DFT results

Q: What does r2SCAN+rVV10 give for Hf1 Se4 Ta1 in C2/m?
A: The ⟨ε2^inter⟩ (800–2500 nm) is 4.3.

Q: What does DFT-r2SCAN give for Al1 In1 O6 Te1 in P-31c?
A: The elastic stiffness constant C11 is 351 GPa, the elastic stiffness constant C12 is 140 GPa, the elastic stiffness constant C13 is 109 GPa, the elastic stiffness constant C33 is 239 GPa, the elastic stiffness constant C44 is 87.2 GPa and the elastic stiffness constant C15 is 9.4 GPa.

Q: What does DFT-r2SCAN give for Fe3 Ni2 Pt4 in C2/m?
A: The DOS at the Fermi level (SOC included) is 0.60 per eV per atom and the cohesive energy with SOC is 5.09 eV atom⁻¹.

Task: estimate the r2SCAN+rVV10 result for Rb2KTlI4 in P2/m.
Answer: occupation n_4p per Rb atom 6.0, occupied Rb 4p band center relative to the valence band maximum -9.86 eV, occupation n_3p per K atom 6.0, occupied K 3p band center relative to the valence band maximum -12.70 eV, occupation n_6s per Tl atom 2.0 and occupied Tl 6s band center relative to the valence band maximum -3.59 eV